Simulation summary

With RPBE, we obtain for intermetallic Co10Pd5Ni (Pm, monoclinic) (remark: doubtful: it includes the strain energy of another functional's geometry) a ΔHf of 0.1 eV atom⁻¹. With r2SCAN meta-GGA, we obtain for nickel indium oxide (NiIn2O4) (I4/mmm, tetragonal) a ΔHf of -1.2 eV atom⁻¹. With SevenNet-0 (machine-learned potential), we obtain for ordered Zr0.5Ti0.5H (Pmmm, orthorhombic) a ΔHf of -0.4 eV atom⁻¹. With GGA-PBEsol, we obtain for Heusler LuCu2In a ΔHf of -0.3 eV atom⁻¹. Calculations on magnesium manganese aluminum sulfide (Mg2Mn3AlS8) (R-3m, rhombohedral) with SevenNet-0 (machine-learned potential) yield a ΔHf of -0.9 eV atom⁻¹. Calculations on In2Ga3P5 (R3m) with PW91 yield a ΔHf of -0.3 eV atom⁻¹. With r2SCAN+D3(BJ), we obtain for ordered Hf0.25Ti0.75O2 (Cm, monoclinic) (remark: doubtful: it includes the strain energy of another functional's geometry) a ΔHf of -3.4 eV atom⁻¹. With PET-OMat-S (machine-learned potential), we obtain for intermetallic Fe2PtNi (Pmmm, orthorhombic) a ΔHf of -0.1 eV atom⁻¹. Calculations on intermetallic FeCoCuPb (F-43m, cubic) with PET-OMat-S (machine-learned potential) yield a ΔHf of 0.4 eV atom⁻¹. Calculations on ordered CdS0.5Se0.5 (Cm, monoclinic) (Cm order with 56% unlike pairs) with DFT-LDA yield a ΔHf of -0.6 eV atom⁻¹. Calculations on RuPdNiSi6 (P3m1) with MACE-MPA-0 (machine-learned potential) yield a ΔHf of -0.3 eV atom⁻¹. Calculations on ordered Ge1.5Si0.5C (P6_3/mmc, hexagonal) with GGA-PBEsol yield a ΔHf of 0.8 eV atom⁻¹. With GGA-PBE, we obtain for ordered Hf0.5Ti0.5SnO4 (I-42m, tetragonal) (remark: doubtful: it includes the strain energy of another functional's geometry) a ΔHf of -2.3 eV atom⁻¹. With GGA-PBEsol, we obtain for calcium titanium tin oxide (Ca2TiSnO6) (Pmm2, orthorhombic) a ΔHf of -2.7 eV atom⁻¹. Calculations on lithium tin boride (LiSn2B4) (Amm2, orthorhombic) with r2SCAN+rVV10 (remark: doubtful: it includes the strain energy of another functional's geometry) yield a ΔHf of 0.5 eV atom⁻¹. Calculations on manganese gallium phosphide (Mn3GaP) (Pm-3m, cubic) with r2SCAN meta-GGA (remark: not the ground state; doubtful: it includes the strain energy of another functional's geometry) yield a ΔHf of 0.0 eV atom⁻¹. With PBE+D3, we obtain for As2 Ga3 Sb1 (P3m1, trigonal) (remark: doubtful: it includes the strain energy of another functional's geometry) a ΔHf of -0.3 eV atom⁻¹. Calculations on lead mercury sulfide (PbHgS2) (R-3m, rhombohedral) with r2SCAN meta-GGA (remark: doubtful) yield a ΔHf of -0.3 eV atom⁻¹. With WC, we obtain for Pb3 Se2 Te1 (Immm, orthorhombic) a ΔHf of -0.5 eV atom⁻¹. Calculations on As1 In3 P2 (C222, orthorhombic) with MS2 (remark: doubtful: it includes the strain energy of another functional's geometry) yield a ΔHf of -0.2 eV atom⁻¹. With PBE+D3(BJ), we obtain for β-BiI a ΔHf of -0.5 eV atom⁻¹. In experiments on it, the formation enthalpy is -13.33 kcal/mol (298 K). With PET-OMat-S (machine-learned potential), we obtain for intermetallic RuNiCu3 (I4mm, tetragonal) a ΔHf of 0.2 eV atom⁻¹. Calculations on ordered Ge0.8Sn0.2 (C2/m, monoclinic) with GGA-PBE yield a ΔHf of 0.0 eV atom⁻¹. With GGA-PBE, we obtain for HfMn6Sn6 (P6/mmm) a ΔHf of -0.1 eV atom⁻¹. Calculations on Mo3 Se3 Te5 Ti1 (P3m1, trigonal) with rev-vdW-DF2 yield a ΔHf of -0.5 eV atom⁻¹. Calculations on B1 In1 N2 (Cm, monoclinic) with PET-OMAD-S (machine-learned potential) yield a ΔHf of -0.1 eV atom⁻¹. With RPBE, we obtain for ordered MgS0.25Se0.75 (R3m, rhombohedral) a ΔHf of -1.3 eV atom⁻¹. Calculations on MgZn4S5 (R3m) with GGA-PBE yield a ΔHf of -0.9 eV atom⁻¹. Calculations on ScAuSi (P-6m2) with GGA-PBE yield a ΔHf of -0.8 eV atom⁻¹. With TPSS, we obtain for SrSnSb (R3) (remark: doubtful: it includes the strain energy of another functional's geometry) a ΔHf of -0.5 eV atom⁻¹. Calculations on intermetallic LiAg6Cd (P4/mmm, tetragonal) with GGA-PBEsol yield a ΔHf of -0.1 eV atom⁻¹. With GGA-PBEsol, we obtain for ordered In0.4Al0.4Ga0.2Sb (C2, monoclinic) a ΔHf of -0.1 eV atom⁻¹.